Calculated properties

N on O's site near the interface of amorphous Al2O3 on amorphous InGaZnO4, 2.6 Å into the amorphous Al2O3 from interface 2, at a site bonded to 2 Al by HSE (remark: one site in one model; a metastable level; the glass itself may hold the carrier; not converged with the cell's size; its depth differs with its charge; this method missed its lab check; includes rebonding) => vertical transition level relative to the a-InGaZnO4 valence band maximum, q = +3 → +2 3.17 eV, Franck-Condon shift in the final state of the +3 → +2 charge transition 2.65 eV, mass-weighted displacement ΔQ between charge states +3 and +2 8.9 amu^½ Å